First-principles data

BaAsCl [Pnma] by PBE => E_form -1.6 eV per atom
actinium magnesium iron oxide Ac2MgFeO6 [C2/m] by r2SCAN+U => E_form -3.0 eV per atom
titanium vanadium beryllium germanide TiV2BeGe [I4/mmm] by r²SCAN => E_form -0.4 eV per atom
Ca3InSb3 [Pnma] by r2SCAN+rVV10 => E_form -1.0 eV per atom
cesium lithium aluminum chloride Cs2LiAlCl6 [Fm-3m] by PBE0 => E_form -1.9 eV per atom
potassium sodium oxide KNaO [Fddd] by r2SCANh => E_form -1.2 eV per atom
CoIBr [P3m1] by r2SCAN+U+rVV10 => E_form -0.5 eV per atom
cesium aluminum hydride CsAlH2 [Cmcm] by HSE06 => E_form -0.2 eV per atom
hafnium titanium niobium phosphide HfTi2Nb5P [Cmcm], nonmagnetic calculation by r²SCAN => E_form -0.4 eV per atom
tantalum zinc boride Ta2ZnB2 [I4/mmm], nonmagnetic calculation by r²SCAN => E_form 0.3 eV per atom
TmBi2O4Cl [P4/mmm] by r2SCAN+rVV10 => E_form -2.3 eV per atom
manganese cobalt rhodium silicide MnCoRhSi [F-43m] by PBE => E_form -0.5 eV per atom
potassium calcium fluoride KCaF3 [R3c] by r2SCAN0 => E_form -3.8 eV per atom
rubidium copper iron fluoride Rb2CuFeF6 [I4/mmm] by r2SCAN+U => E_form -2.6 eV per atom
palladium germanide PdGe2 [Pa-3] by PBE => E_form -0.1 eV per atom
niobium iron carbide Nb2FeC [P6_3/mmc] by r²SCAN => E_form -0.2 eV per atom
PI4Br [R3m] by r2SCAN+D4 => E_form -0.1 eV per atom
radium lead oxide Ra3PbO [Pm-3m] by r²SCAN => E_form -1.4 eV per atom
radium magnesium molybdenum oxide Ra2MgMoO6 [Fm-3m] by r²SCAN => E_form -2.8 eV per atom
Cu2NiO4 [C2/c] by r2SCAN+U => E_form -0.8 eV per atom
cobalt selenide Co5Se4 [R3m] by r²SCAN => E_form -0.1 eV per atom
lithium nickel cobalt oxide LiNi5CoO8 [P-1] by r²SCAN => E_form -1.3 eV per atom
lithium palladium oxide Li4PdO4 [C2/m], nonmagnetic calculation by r²SCAN => E_form -1.6 eV per atom
AcFeTh2O6 [R-3m] by r2SCAN+U => E_form -3.5 eV per atom